HSE06 predicts that Cd substituting for Al in Sc2InAlO6 [R3] (1 in 4) has a theoretical maximum gap around the Fermi energy of 4.417 eV, a theoretical energy separation between the highest filled and lowest empty states of 0.000 eV, a cell spin magnetic moment of 1 μ_B and a largest local spin magnetic moment μ<sub>spin</sub> of 0.142 μ_B.
rSCAN predicts that AsP [Cmc2<sub>1</sub>, orthorhombic] (remark: doubtful: it includes the strain energy of another functional's geometry) has a heat of formation of 0.1 eV/atom.
PBEsol gives the (0001) facet of VAlO<sub>3</sub> [R-3, rhombohedral] (13.6 Å thick film) a mean nearest-neighbour distance of 1.872 Å, a vertical distance between the film's topmost and bottommost nuclei of 12.26 Å and a minimum nearest-neighbour distance of 1.804 Å.
LDA predicts that the (10-10) facet of cinnabar-type HgSe (9.8 Å thick film) (remark: doubtful: it includes the strain energy of another functional's geometry) has a γ<sub>surf</sub> of 0.5 J/m^2.
PBE gives the (11-20) facet of ordered In<sub>0.6</sub>Ga<sub>0.2</sub>Al<sub>0.2</sub>As [R3m, rhombohedral] (6.3 Å thick film) (remark: doubtful: it includes the strain energy of another functional's geometry) a γ<sub>surf</sub> of 0.5 J/m^2.
PET-MAD-S 1.6 (machine-learned potential) predicts that the (11-20) facet of ordered In<sub>0.5</sub>Ga<sub>0.5</sub>N [R-3m, rhombohedral] (7.8 Å thick film) has a γ<sub>surf</sub> of 1.8 J/m^2.
r2SCAN gives W<sub>2</sub>HfSnS<sub>8</sub> [C2/m, monoclinic] a near-Fermi-level density of states (DOS, window half-width ≈ 0.4 eV) of 0.390 states/eV per atom.
r2SCAN predicts that titanium-site vanadium in FeB-type TiSi (25% V doping) has a near-Fermi-level density of states (DOS, window half-width ≈ 0.4 eV) of 0.483 states/eV per atom.